Simulation summary

At the HSE06 level, Ge1 Pd1 Ti1 (space group P-62m) (+2% uniaxial strain along [1-100]) shows a calculated band gap of 0.00 eV.